Computed values

Task: estimate the r2SCAN meta-GGA result for an In atom (neighbours O at 2.07, 2.08, 2.15, 2.19 and 2.30 Å; nearest metal Ga at 3.04 Å; 4.04 Å from the defect) at an O vacancy (charge +1; the missing O was bonded to 1 In, 1 Ga and 1 Zn; nearest metals Ga at 1.9 Å, In at 2.1 Å, Zn at 2.2 Å, Ga at 3.6 Å and Ga at 3.7 Å) in non-crystalline InGaZnO4 formed by cooling at 3 kelvin per picosecond (remark: a learned potential made the glass; this form is never the stable one in HSE06).
Answer: s-orbital spin population in the atom's PAW sphere 0.002 electrons, on-site p spin magnetisation within the PAW radius 0.000 electrons and d-orbital spin population in the atom's PAW sphere 0.000 electrons